Calculated properties

crystal	symmetry	case	method	remark	result
Sr16Cu8O23	P-1	-	r2SCAN+U	-	mean atomic volume 14.8 Å^3/atom
B2C6Ca	Fmm2	-	r2SCAN meta-GGA	-	elastic shear modulus 89 GPa; E 220 GPa
Hg3Li6Tl	P2_1/m	-	G0W0@r2SCAN	-	hot-electron lifetime at 2 eV (G0W0) 5.7 fs; G0W0 electron inelastic mean free path at 2 eV 4.8 nm; G0W0 electron inelastic mean free path at 5 eV 1.0 nm; hot-hole lifetime at 2 eV (G0W0) 3.4 fs; inelastic mean free path (IMFP) of 2 eV holes from G₀W₀ 1.6 nm
Ag2AlInSe4	I-4	temperature: 300	Boltzmann equation in PET-MAD, on a structure that the potential relaxed and DFT didn't	-	mean lattice thermal conductivity κL at 300 K (BTE, machine learning potential) 0.92 W/(m·K); κph at 300 K along the most thermally conductive direction, from the BTE using a machine learning potential (MLP) 0.96 W/(m·K); Boltzmann-transport lattice thermal conductivity κl along the poorest-conducting direction at 300 K from a machine-learned force field 0.84 W/(m·K); anisotropy factor κ_lat(max)/κ_lat(min) at T = 300 K from the BTE with MLIP force constants 1.15; average isotopically pure lattice thermal conductivity at 300 K (BTE, machine-learning potential) 0.93 W/(m·K); phonon ⟨Γ/ω⟩ at 300 K (MLIP, BTE) 4.26 %
CuNa3Te2	Pnma	-	r2SCAN+rVV10	-	lattice thermal conductivity along the most conductive direction at 300 K (BTE, r2SCAN) 1.35 W/(m·K)
Bi3InTa4O16	P2	-	HSE06 hybrid DFT	-	E_form -2.25 eV atom⁻¹
CsCu3S3	Cmcm	-	r2SCAN meta-GGA	-	density 4.31 g/cc; energy above the convex hull of competing phases 69 meV per atom; crystal binding energy relative to isolated atoms 3.57 eV atom⁻¹; DOS(EF) 0.75 per eV per atom
B5Be2O11Y	Pna2_1	-	r2SCAN meta-GGA	-	E_form -2.89 eV atom⁻¹
Cd4Ge2O7(O3)	Imm2	-	Boltzmann equation in r2SCAN	-	off-diagonal share of the lattice thermal conductivity at 300 K from r2SCAN Boltzmann transport 25.66 %; κph anisotropy (most conductive over least conductive direction) at T = 300 K in r2SCAN 1.18; lowest directional κL at 300 K (r2SCAN) 1.03 W/(m·K); average frequency-normalised phonon broadening at 300 K at the r2SCAN level 7.3 %; average lattice thermal conductivity at 300 K from the Boltzmann transport equation with r2SCAN 1.10 W/(m·K)
CuLi2Sb	F-43m	-	DD-r2SCANH with spin-orbit coupling	-	difference between the lowest direct and fundamental band gaps (E_dir − Eg) in DD-r2SCANH 0.78 eV
Ra3Lu4O9	R-3	-	r2SCAN meta-GGA	-	elastic shear modulus 60 GPa; E 155 GPa
Cu3S3Tm	R-3	-	HSE06 hybrid DFT	4f levels left out	calculated direct band gap 2.53 eV; calculated E_gap with SO coupling 2.51 eV
Cs2MgInBr6	Fm-3m	-	r2SCAN+rVV10	-	mean atomic volume 33.3 Å^3/atom
N4Y3Zr2	C2/m	(101) surface plane	r2SCAN meta-GGA	-	work function 2.26 eV
MnPd6Ta	P4/mmm	(001) surface plane	r2SCAN meta-GGA	-	specific surface energy 1.64 J/m²
CoLa2Sn4	Amm2	-	r2SCAN meta-GGA	-	width of the photon-energy interval showing hyperbolic behaviour 0.00 eV; chroma C* 4; CIELAB lightness 76; a* value 1; colour coordinate b* 4; minimum plasma energy over polarizations 1.33 eV